* hexagonal La2Pd3Ag6 in P-62m, hexagonal: r2SCAN meta-GGA n(Ag 4d) per atom summed over filled states 9.8, band center ε_4d − EF of occupied Ag states -4.83 eV
* Rb2Pu3RuO12 in P2: r2SCAN shifted to the HSE06 gap n (E ∥ b, λ = 589 nm) 2.47, 589 nm refractive index for polarization 15° off the c-axis 2.66, principal refractive index at 589 nm (13° from a) 2.79